Computed values

orthorhombic MnNiAs(101) surface (space group Pnma) / r²SCAN / surface energy γ 1.04 J/m2
CaPd (space group Cmcm), spin-orbit: if heavy / phonons alone in r2SCAN, at 300 K / intrinsic (phonon-limited) resistivity ρ_e-ph at T = 300 K (r²SCAN plus SOC correction, if any) 15.61 μΩ cm / r2SCAN electron mean free path at 300 K, including any spin-orbit correction 24.5 nm
cubic SrLa3Te4 (space group Pm-3m), wavelength: 555, thickness: 200 / GGA-PBEsol / b* (yellowness/blueness) -14 / C* 15 / integrated solar absorptance A_sol of an optically flat surface 61 % / visible light transmittance of a film 200 nm thick 7 % / width of the energy window where the principal components of Re ε differ in sign 0.00 eV / polarization-dependent reflectance difference (555 nm) 0 points
tetragonal Tc5Si3(112) surface (space group I4/mcm) / GGA-PBEsol / surface energy γ 2.47 J/m2